DFT results

At the transition-state theory on r2SCAN+rVV10 level, the reaction Mo(CO)6 → Mo(CO)5* + CO* at a full inhibitor layer of butanal (bound by butanal → C4H7O* + ½ H2; 5.9 per nm²), less one molecule per cell, on bare Mo(110) (1.54 nm² cell, gas at 10 Pa) (remark: not checked against measurements; with estimated vibrations) shows an Arrhenius activation energy Ea with the adsorbed state as initial state, T = 250 °C of 1.58 eV, a log10(A / s⁻¹) for the reaction from the adsorbed state at 250 °C of 9.0, a log10 of the rate constant from the adsorbed state in s⁻¹ at 250 °C of -6.2, a log10 of the reverse rate constant in s⁻¹ at 250 °C of -6.6 and a log10 of the reaction probability at 250 °C of -19.5.
At the transition-state theory on ωB97M-V//r2SCAN+rVV10 level, the reaction O-H* + Hf(MeCp)2Me(OMe) → O-Hf(MeCp)2(OMe)* + CH4 (Hf(MeCp)2Me(OMe) = methoxo(methyl)bis(methylcyclopentadienyl)hafnium) on amorphous Ta2O5 with 4.7 OH per nm² (1.27 nm² cell, gas at 10 Pa) (remark: r2SCAN+rVV10 missed its lab check on sticking probabilities; one patch of a glass that a learned potential made; the adsorbed molecule has a nearly broken bond; the slab has a lower form) shows an Arrhenius activation energy Ea with the adsorbed state as initial state, T = 250 °C of 0.63 eV and a log10 of the rate constant from the adsorbed state in s⁻¹ at 250 °C of 6.4.
According to transition-state theory on rev-vdW-DF2//r2SCAN+rVV10, the reaction O-H* + Mo(MeCp)(CO)2(NO) → O-Mo(CO)2(NO)* + MeCpH (Mo(MeCp)(CO)2(NO) = dicarbonyl(methylcyclopentadienyl)(nitrosyl)molybdenum) at a full inhibitor layer of acetylacetone (enol) (bound by Hacac + OH* → C5H7O2* + H2O; 3.6 per nm²), less one molecule per cell, on a-Al₂O₃ (7.2 OH/nm²) (1.11 nm² cell, gas at 10 Pa) (remark: not checked against measurements; one patch of a glass that a learned potential made; the slab has a lower form; with estimated vibrations) has an Arrhenius activation energy Ea with the adsorbed state as initial state, T = 250 °C of 1.92 eV, a log10 of the rate constant from the adsorbed state in s⁻¹ at 250 °C of -6.7, a log10 of the reverse rate constant in s⁻¹ at 250 °C of 7.8 and a log10 of the reaction probability at 250 °C of -20.1.
At the transition-state theory on r2SCAN+rVV10 level, the reaction Ru(EtCp)2 → C14H17Ru* + H* (by C-H scission; Ru(EtCp)2 = bis(ethylcyclopentadienyl)ruthenium) at a full inhibitor layer of N,N-dimethylaniline (bound by PhNMe2 → C8H10N* + ½ H2; 1.9 per nm²) on bare Ru(0001) (1.57 nm² cell, gas at 10 Pa) (remark: not checked against measurements; with estimated vibrations) shows an Arrhenius activation energy Ea with the adsorbed state as initial state, T = 250 °C of 1.28 eV, a log10(A / s⁻¹) for the reaction from the adsorbed state at 250 °C of 12.8, a log10 of the rate constant from the adsorbed state in s⁻¹ at 250 °C of 0.5, a log10 of the reverse rate constant in s⁻¹ at 250 °C of 10.6 and a log10 of the reaction probability at 250 °C of -10.2.
According to transition-state theory on r2SCAN+rVV10, the reaction [C2H3O2]* + MoO2Cl2 → Cl* + [C2H3O2]MoO2Cl* at a full inhibitor layer of acetic acid (bound by AcOH → C2H3O2* + ½ H2; 5.6 per nm²) on clean TiN(100) (1.78 nm² cell, gas at 10 Pa) (remark: not checked against measurements; from a constrained structure, not a true saddle; the adsorbed precursor is ionized, so this holds only at about one per cell; with estimated vibrations) has an Arrhenius activation energy Ea with the adsorbed state as initial state, T = 400 °C of 0.94 eV, a log10(A / s⁻¹) for the reaction from the adsorbed state at 400 °C of 10.5, a log10 of the rate constant from the adsorbed state in s⁻¹ at 400 °C of 3.5 and a log10(forward TOF / s⁻¹) at 400 °C, without the back reaction of -3.8.
According to transition-state theory on HSE06-D3(BJ)//r2SCAN+rVV10, the reaction MoOF3* + H2 → MoHOF2* + HF on methyl-functionalized amorphous SiO₂ representing SiOCH (Si-CH₃ density 2.8 nm⁻², OH density 1.4 nm⁻²) after the surface reaction O-H* + MoOF₄ → O-MoOF₃* + HF (1.45 nm² cell, gas at 10 Pa) (remark: not checked against measurements; one patch of a glass that a learned potential made; the reference surface relaxed to a lower form; the slab may have a lower form) has an Arrhenius activation energy Ea with the adsorbed state as initial state, T = 250 °C of 1.57 eV, a log10 of the rate constant from the adsorbed state in s⁻¹ at 250 °C of -3.9, a log10 of the reverse rate constant in s⁻¹ at 250 °C of 3.7, an Arrhenius activation energy of the gaseous product's desorption step, 250 °C of 0.46 eV, a log10(k_des/s⁻¹) of the gaseous product at 250 °C of 11.3 and a log10 of the reaction probability at 250 °C of -17.6.
According to transition-state theory on r2SCAN+rVV10, the reaction HfCp(NMe2)3 → C11H22HfN3* + H* (by C-H scission; HfCp(NMe2)3 = (cyclopentadienyl)tris(dimethylamido)hafnium) at a full inhibitor layer of acetylacetone (enol) (bound by Hacac → C5H7O2* + ½ H2; 2.7 per nm²) on bare Cu(111) (1.48 nm² cell, gas at 10 Pa) (remark: not checked against measurements; the inhibitors move aside, over an unknown barrier; with estimated vibrations) has an Arrhenius activation energy Ea with the adsorbed state as initial state, T = 250 °C of 1.26 eV, a log10(A / s⁻¹) for the reaction from the adsorbed state at 250 °C of 12.7, a log10 of the rate constant from the adsorbed state in s⁻¹ at 250 °C of 0.6 and a log10 of the reaction probability at 250 °C of -12.7.
At the transition-state theory on rev-vdW-DF2//r2SCAN+rVV10 level, the reaction [C5H4N]* + HfCp2Me2 → Me* + [C5H4N]Hf(C5H5)2Me* (HfCp2Me2 = bis(cyclopentadienyl)dimethylhafnium) at a full inhibitor layer of pyridine (bound by pyridine → C5H4N* + ½ H2; 4.7 per nm²), less one molecule per cell, on W(110) (clean surface) (1.48 nm² cell, gas at 10 Pa) (remark: not checked against measurements; from a constrained structure, not a true saddle; with estimated vibrations) shows an Arrhenius activation energy Ea with the adsorbed state as initial state, T = 250 °C of 1.85 eV, a log10 of the rate constant from the adsorbed state in s⁻¹ at 250 °C of -7.8, a log10 of the reverse rate constant in s⁻¹ at 250 °C of 1.9 and a log10(forward TOF / s⁻¹) at 250 °C, without the back reaction of -12.6.
At the transition-state theory on rev-vdW-DF2//r2SCAN+rVV10 level, the reaction O-H* + HfCp(NMe2)3 → O-Hf(C5H5)(NMe2)2* + HNMe2 (HfCp(NMe2)3 = (cyclopentadienyl)tris(dimethylamido)hafnium) at a full inhibitor layer of trichloro(propyl)silane (bound by Si(nPr)Cl3 + H* → SiC3H7Cl2* + HCl; 2.5 per nm²), less one molecule per cell, on amorphous HfO2 with 6.7 OH per nm² (1.19 nm² cell, gas at 10 Pa) (remark: not checked against measurements; a surface atom is drawn up, over an unknown barrier; from a constrained structure, not a true saddle; one patch of a glass that a learned potential made; the top may be a constrained point on the way into the layer; with estimated vibrations) shows an Arrhenius activation energy Ea with the adsorbed state as initial state, T = 250 °C of 1.43 eV, a log10 of the rate constant from the adsorbed state in s⁻¹ at 250 °C of -5.7, a log10 of the reverse rate constant in s⁻¹ at 250 °C of 5.7 and a log10 of the reaction probability at 250 °C of -16.5.
According to transition-state theory on rev-vdW-DF2//r2SCAN+rVV10, the reaction Si-H* + Si(nPr)(OMe)3 → Si-OMe* + SiH(nPr)(OMe)2 (Si(nPr)(OMe)3 = trimethoxy(propyl)silane) on H-capped silicon (100)-(2×1) surface, one H on each atom of the dimers (1.18 nm² cell, gas at 10 Pa) (remark: this method missed its lab check on sticking probabilities) has an Arrhenius activation energy Ea with the adsorbed state as initial state, T = 250 °C of 1.25 eV, a log10 of the rate constant from the adsorbed state in s⁻¹ at 250 °C of -2.5, a log10 of the reverse rate constant in s⁻¹ at 250 °C of 1.5 and a log10 of the reaction probability at 250 °C of -16.5.
According to transition-state theory on HSE06-D3(BJ)//r2SCAN+rVV10, the reaction [C6H6N]* + MoO2Cl2 → Cl* + [C6H6N]MoO2Cl at a full inhibitor layer of aniline (bound by aniline + OH* → C6H6N* + H2O; 4.3 per nm²), less one molecule per cell, on a-InGaZnO₄ (6.9 OH/nm²) (1.16 nm² cell, gas at 10 Pa) (remark: not checked against measurements; an unconfirmed saddle; one patch of a glass that a learned potential made; the slab has a lower form; with estimated vibrations) has an Arrhenius activation energy Ea with the adsorbed state as initial state, T = 400 °C of 0.92 eV, a log10 of the rate constant from the adsorbed state in s⁻¹ at 400 °C of 6.4 and a log10 of the reaction probability at 400 °C of -5.3.
At the transition-state theory on r2SCAN+rVV10 level, the reaction MoO2Br2 → MoO2Br* + Br* (with one of the surface's OH pulled off it and onto the Mo) on OH-covered Cu₂O(100) (5.6 bridging OH per nm²), a model for native Cu oxide (1.43 nm² cell, gas at 10 Pa) (remark: this method missed its lab check on sticking probabilities; an electron probably moves on adsorption) shows an Arrhenius activation energy Ea with the adsorbed state as initial state, T = 250 °C of 0.44 eV, a log10(A / s⁻¹) for the reaction from the adsorbed state at 250 °C of 12.8, a log10 of the rate constant from the adsorbed state in s⁻¹ at 250 °C of 8.6 and a log10(forward TOF / s⁻¹) at 250 °C, without the back reaction of 4.1.
At the transition-state theory on r2SCAN+rVV10 level, the reaction [C4H9O3P]H* + MoCl5 → [C4H9O3P]MoCl4* + HCl at a full inhibitor layer of butylphosphonic acid (bound by BuPO3H2 → PC4H10O3* + H*; 3.8 per nm²) on pristine C54-TiSi₂(001) (1.57 nm² cell, gas at 10 Pa) (remark: not checked against measurements; each molecule is taken to wait as the bound ion; from a constrained structure, not a true saddle; the adsorbed precursor is ionized, so this holds only at about one per cell; the constraint may raise the top; the products lie above the transition state; the slab has a lower form; with estimated vibrations) shows an Arrhenius activation energy Ea with the adsorbed state as initial state, T = 400 °C of 1.45 eV, a log10(A / s⁻¹) for the reaction from the adsorbed state at 400 °C of 10.7 and a log10 of the rate constant from the adsorbed state in s⁻¹ at 400 °C of -0.1.
At the transition-state theory on optB88-vdW//r2SCAN+rVV10 level, the reaction HfCpCl3 → HfCl3* + C5H5* (HfCpCl3 = trichloro(cyclopentadienyl)hafnium) on Pt(111) (clean surface) (1.07 nm² cell, gas at 10 Pa) (remark: r2SCAN+rVV10 missed its lab check on sticking probabilities; a lower path may exist; its electronic state is in doubt; the saddle covers only part of the step; with estimated vibrations) shows an Arrhenius activation energy Ea with the adsorbed state as initial state, T = 250 °C of 0.69 eV, a log10 of the rate constant from the adsorbed state in s⁻¹ at 250 °C of 6.1, a log10 of the reverse rate constant in s⁻¹ at 250 °C of -8.0 and a log10 of the reaction probability at 250 °C of 0.0.
At the transition-state theory on optB88-vdW//r2SCAN+rVV10 level, the reaction N-H* + SiH4 → N-SiH3* + H2 on amorphous Si3N4 with 4.3 NH2 and 4.3 NH per nm² (1.16 nm² cell, gas at 10 Pa) (remark: r2SCAN+rVV10 missed its lab check on sticking probabilities; its edge-sharing tetrahedra may be unusually reactive; one patch of a glass that a learned potential made; the saddle may be that of another motion; the slab has a lower form) shows an Arrhenius activation energy Ea with the adsorbed state as initial state, T = 250 °C of 1.48 eV, a log10 of the rate constant from the adsorbed state in s⁻¹ at 250 °C of -3.3, a log10 of the reverse rate constant in s⁻¹ at 250 °C of -9.2 and a log10 of the reaction probability at 250 °C of -14.9.
At the transition-state theory on HSE06-D3(BJ)//r2SCAN+rVV10 level, the reaction O-[C3H9Si]* + HfCl4 → O-HfCl3* + [C3H9Si]Cl at a full inhibitor layer of (dimethylamino)trimethylsilane (bound by SiMe3(NMe2) + H* → SiC3H9* + C2H7N; 2.5 per nm²) on amorphous Si₂N₂O surface model with NH₂, OH and NH groups at respective areal densities of 1.7, 3.4 and 3.4 nm⁻² (1.18 nm² cell, gas at 10 Pa) (remark: not checked against measurements; its edge-sharing tetrahedra may be unusually reactive; one patch of a glass that a learned potential made; the slab has a lower form; with estimated vibrations) shows an Arrhenius activation energy Ea with the adsorbed state as initial state, T = 250 °C of 1.99 eV, a log10 of the rate constant from the adsorbed state in s⁻¹ at 250 °C of -6.1, a log10 of the reverse rate constant in s⁻¹ at 250 °C of 1.2 and a log10 of the reaction probability at 250 °C of -18.5.
According to transition-state theory on rev-vdW-DF2//r2SCAN+rVV10, the reaction HfCl4 → HfCl3* + Cl* on Co(0001) (clean surface) (0.84 nm² cell, gas at 10 Pa) (remark: this method missed its lab check on sticking probabilities) has an Arrhenius activation energy Ea with the adsorbed state as initial state, T = 250 °C of 0.12 eV, a log10 of the rate constant from the adsorbed state in s⁻¹ at 250 °C of 11.2, a log10 of the reverse rate constant in s⁻¹ at 250 °C of 10.9 and a log10(forward TOF / s⁻¹) at 250 °C, without the back reaction of 4.1.